First-principles data

Al14In16P32SiZn (110) in P1 (alternative slab cut) was studied in r²SCAN+rVV10, where its specific surface energy equals 1.0 J/m^2.
BeCu2Mg3 in Fd-3m was studied in r²SCAN, where its net spin moment equals 0.0 Bohr magnetons per atom.
GeNa2S4Si in Pmn21 was studied in HSE06, where its calculated band gap equals 3.0 eV.
Within PBEsol, Ho3Ir4Na2Si6Sn4 in P4/mbm is found to have a calculated density of 8.72 g/cm^3 and a N(E_F) of 0.46 per eV per atom.
Within r²SCAN, BiO16Rb4Sr4V3 in P1 is found to have a calculated density of 4.68 g/cm^3 and a cohesive energy of 5.14 eV/atom.
Within HSE06, CaSnSe2 in Imma is found to have a calculated band gap of 0.7 eV.
Ca3V12O29(BO3) in P1 was studied in HSE06, where its heat of formation equals -2.6 eV/atom.
Al2O6Te in P-31m was studied in r²SCAN, where its electron Fröhlich coupling constant α equals 1.28, its electron Fröhlich polaron binding energy E_pol equals 122.6 meV, its electron large-polaron effective mass equals 0.457 m0, its hole Fröhlich coupling constant α equals 3.11, its large hole polaron binding energy equals 311.2 meV and its high-frequency dielectric constant ε_∞ used in the polaron model equals 3.74.
Cu2LaO4 in C2/c was studied in r²SCAN+U+rVV10 (remark: the magnetic order is undecided), where its maximum on-site magnetic moment equals 0.63 μ_B, its magnetization equals 0.14 T and its energy of the lowest non-ferromagnetic order relative to the ferromagnetic state equals 1 meV per magnetic atom.
BeF4Hg in I41/a was studied in r²SCAN, where its net spin moment equals 0.0 Bohr magnetons per atom.
Within r²SCAN, the (211) surface plane of scandium diboride (ScB2) in I41/amd is found to have a specific surface energy of 2.6 J/m^2.
O6Rb3TeY in R-3c was studied in r²SCAN, where its heat of formation equals -2.1 eV/atom.
Within r²SCAN, TaNb2Ni9 in I4/mmm (slab: large) (remark: +0.04 eV and +0.56 eV on other faces) is found to have a r²SCAN adsorption energy difference ΔE_H* − ΔE_N* of 0.85 eV.
Within r²SCAN, Ta12InGa3SnC8 in P3m1 is found to have a net spin moment of 0.0 Bohr magnetons per atom.
Within r²SCAN, Si9Sn (010) in C2/m (remark: may be polar) is found to have a specific surface energy of 1.5 J/m^2.
Within band alignment (HSE06, as a correction to r²SCAN+rVV10), the (001) surface of Ba4Hf3O9F2 in P4/nmm (against: CdTe) is found to have an E_CBM − E_CBM(CdTe) for the most stable facet in HSE06 of 4.74 eV, a hybrid-functional (HSE06) hole barrier ΔE_v from CdTe for the most stable surface of -1.44 eV and a minimum band offset relative to CdTe (HSE06) of -1.44 eV.
CsLaO6Ti2 (001) in P4/mmm was studied in r²SCAN (remark: may be polar), where its specific surface energy equals 1.4 J/m^2.
Within r²SCAN+U, CdFeGaO5Sr in P212121 is found to have a net spin moment of 0.0 Bohr magnetons per atom.
Within r²SCAN, LiY4ZnSi2 in I4/mcm is found to have a net spin moment of 0.0 Bohr magnetons per atom.
Within r²SCAN+rVV10, Cu2CdSi2P4 in I-4 is found to have a calculated density of 4.07 g/cm^3 and a cohesive energy of 3.77 eV/atom.
RbKBiNbO6 in Pc was studied in the study of doping limits (r²SCAN, against HSE06's band edges), where its p-type pinning level E_pin − E_VBM equals 1.67 eV and its n-type doping limit (E_CBM − E_F) equals -1.14 eV.
Al5InSe12Zn3 in C2 was studied in r²SCAN+rVV10, where its modulus of rigidity equals 26 GPa and its tensile modulus equals 65 GPa.
Within r²SCAN, Bi2O2(SO4) in C2/c is found to have a bulk elastic modulus of 92 GPa.
The (111) surface of IrAg27Al4 in Pm-3m was studied in r²SCAN, where its r2SCAN E_ads(H2O, molecular) equals -0.36 eV.
Within PBEsol, NaZr2Nb2Ge2O in P4/nmm is found to have a net spin moment of 0.0 Bohr magnetons per atom.
Cu5Hf8Pb2 (010) in Cmmm was studied in RPBE (remark: on (010), next to Pb), where its E_a(H2(g) dissociative adsorption, RPBE) equals 2.02 eV, its H2 dissociation TS energy (RPBE) equals 2.02 eV and its RPBE dissociative adsorption energy of H2 (adjacent fragments) equals 1.75 eV.
Al2CuLiO8Zn4 (110) in Pm was studied in r²SCAN, where its specific surface energy equals 0.9 J/m^2.
Within r²SCAN+rVV10, AsIn4P3 in P-43m is found to have a heat of formation of -0.4 eV/atom.
rorisite (calcium fluorochloride) was studied in r²SCAN, where its calculated band gap equals 6.3 eV.
Within r²SCAN, As2CaHf in R-3m is found to have a net spin moment of 0.0 Bohr magnetons per atom.
lutetium bismuthide (LuBi) in P63/mmc was studied in r²SCAN+rVV10, where its bulk elastic modulus equals 62 GPa.
Within r²SCAN, AlN3Sc4 (10-12) in P63/mmc is found to have a work function of 3.0 eV.